Computed values

Q: What does HSE06 give for SrPdGa2Si (C2, #5)?
A: The theoretical E_gap is 0.00 eV.

Task: estimate the r²SCAN result for Mg2HfTiP3N (C2/m, #12).
Answer: mass per unit volume 4.783 g/cm^3, avg. NN distance rNN 2.430 angstrom, a-axis length 12.19 angstrom, length of lattice vector b 7.070 angstrom, unit-cell parameter c 7.400 angstrom and conventional unit cell angle β 123.7 °

Q: What does PBEsol give for a neutral Mo monovacancy (VMo) (site 3 of 3) in Nb6Mo5Al (C2/m, #12) (24-atom supercell, referenced to the pure elements)?
A: The defect formation energy is 2.77 eV.

Task: estimate the HSE06 result for the (101) surface of Hf3Zn2 (P4/mmm) (9.5 Å film) (remark: doubtful: it includes the strain energy of another functional's geometry).
Answer: specific surface energy 1.96 J m-2

Task: estimate the PBEsol result for Ca substituting for Mg (site 1 of 2) in Mg3HfZr12 (P4/mmm) (1 in 6).
Answer: energy of substitution 1.55 eV

Task: estimate the PET-OMat-S (machine-learned potential) result for a (100)-oriented surface of SrLaCo (Cmcm, #63) (7.8 Å thick film).
Answer: specific surface energy 0.43 J m-2

Q: What does r²SCAN give for a neutral Cu monovacancy (VCu) (site 1 of 4) in HfCu8In3 (P3m1, #156) (36-atom supercell, referenced to the pure elements)?
A: The defect formation energy is 1.13 eV.

Task: estimate the r²SCAN result for Rb4In4PoTe3 (Cm, #8).
Answer: volume 40.4 Å³ per atom

Task: estimate the PBEsol result for a (110)-oriented surface of cesium hexachloroselenate(IV) (Fm-3m, #225) (3.6 Å thick film).
Answer: ionisation energy 6.68 eV

Task: estimate the PBEsol result for GeGaF5 (C2/c, #15).
Answer: ΔEf -2.36 eV/atom

Q: What does PBEsol give for MgAgCl3 (P-31m, #162)?
A: The G_Hill is 6.35 GPa, the E_VRH is 17.61 GPa, the elastic constant C11 is 61.51 GPa, the elastic constant C12 is 31.84 GPa and the elastic constant C13 is 11.81 GPa.

Task: estimate the PBEsol result for PdAuIn2 (Fm-3m, #225) (remark: without LO-TO splitting).
Answer: highest phonon wavenumber at q = 0 (without LO–TO splitting) 129 cm^-1

Q: What does r2SCAN+rVV10 give for a (110)-oriented surface of SrMg3Cu (P21/m, #11) (8.1 Å thick film)?
A: The electron work function is 3.08 eV.

Task: estimate the r²SCAN result for the (100) surface of MnTiO3 (Pnma) (10.6 Å film) (remark: not the ground state).
Answer: maximum site-projected spin moment 4.489 μ_B

Q: What does r²SCAN give for Zn4Ga (C2/m)?
A: The volume is 15.1 Å³ per atom.

Q: What does r²SCAN give for Hf4Zr10Ta2ON15 (P1, #1)?
A: The a-axis length is 6.287 angstrom, the length of lattice vector b is 6.317 angstrom and the unit-cell parameter c is 9.972 angstrom.

Q: What does r²SCAN give for La2Y3ScTe6 (P-1, #2)?
A: The electronic DOS in a window of about ±0.4 eV centered on the Fermi energy is 0.686 states/eV per atom.

Q: What does r2SCAN+SOC give for a (100)-oriented surface of MgLaPd2Zn (I-4m2, #119) (8.0 Å thick film)?
A: The electron work function is 3.59 eV.

Task: estimate the r²SCAN result for a (001)-oriented surface of NiCu8 (I4/mmm, #139) (5.3 Å thick film).
Answer: electron work function 4.71 eV

Q: What does r2SCAN+SOC give for a (100)-oriented surface of WRh2Cu (I4/mmm, #139) (7.7 Å thick film)?
A: The specific surface energy is 2.82 J m-2.

Q: What does PBEsol give for a (11-20)-oriented surface of CaCuSb (P63/mmc, #194) (6.6 Å thick film)?
A: The specific surface energy is 1.03 J m-2.

Task: estimate the LDA result for an atomically thin sheet of TiMn2S6 (C2/m, #12) (layer count 1) (remark: doubtful: it includes the strain energy of another functional's geometry).
Answer: ΔEf -0.81 eV/atom

Q: What does r2SCAN+SOC give for a (100)-oriented surface of Nb5Pd2 (I4/mmm, #139) (8.2 Å thick film)?
A: The electronic DOS in a window of about ±0.2 eV centered on the Fermi energy is 1.007 states/eV per atom.

Q: What does mBEEF give for MgAg2SiSe4 (I-42m, #121)?
A: The theoretical width of the largest electronic gap close to EF is 1.440 eV and the theoretical E_LUMO − E_HOMO is 1.440 eV.